Computed values

According to r2SCAN, Nb on the vanadium site in A15 PdV₃ in Pm3̄n (1 in 24) has a substitution energy of 0.20 eV.